DD-r2SCAN predicts that an indium dopant on a hafnium site paired with an oxygen-site vacancy (In$_{Hf}$–V$_{O}$) in monoclinic hafnium dioxide (oxygen site having 3 hafnium neighbours, mean distance 2.08 Å, excess of spin-up over spin-down worth 0 μB at charge -1 and 1 μB at charge -2) (remark: the host also self-traps holes; such values missed their lab check) has a vertical emission energy if radiative (hole capture at charge -2) of 5.04 eV.